Computed values

According to PBEsol, tetragonal Cd1 Na1 Rb1 Se2 (space group I4̄m2) (remark: without LO-TO splitting) has a maximum zone-center phonon frequency (no LO-TO splitting) of 245 cm⁻¹.